Computed values

| crystal | case | method | remark | ΔE_form at ε_vol = -1.5% (hydrostatic), q = -1, EF at VBM [meV] | ΔE_form at ε_vol = +1.5% (hydrostatic), q = -1, EF at VBM [meV] | strain-induced shift in formation energy under -2% in-plane biaxial strain on (001), q = -1, EF = E_VBM [meV] | strain-induced shift in formation energy under +2% in-plane biaxial strain on (001), q = -1, EF = E_VBM [meV] | change in defect formation energy at -1% strain under uniaxial stress along [100], charge state -1, Fermi level at the VBM [meV] | change in defect formation energy at +1% strain under uniaxial stress along [100], charge state -1, Fermi level at the VBM [meV] |
|---|---|---|---|---|---|---|---|---|---|
| baddeleyite-type HfO2 | defect pair of Ba substituting for Hf and a missing O atom, charge-state-specific ground-state geometry | HSE | the supercell may bias an open shell's anisotropy; not checked against measurements | 210 | -223 | 574 | -545 | 72 | -90 |